When the initial uptake of HfCl4 after the inhibitor trimethoxy(propyl)silane (100 Pa; a layer with a one-molecule gap in each cell wherever it stays) on clean W(110) surface versus an a-SiO$_{2}$ surface with 4.1 OH groups per nm² (partial pressure of the precursor: 10 Pa) is calculated with transition-state theory on r2SCAN+rVV10 (no better than guessing on published processes) (remark: this method missed its lab check on sticking probabilities; first steps on ideal surfaces, not a film's selectivity; one patch of a glass that a learned potential made; the slab has a lower form; this approach missed its lab check on selectivity), the lg of the substrate-to-substrate uptake rate ratio, W(110) divided by SiO$_{2}$, T = 150 °C is 0.0.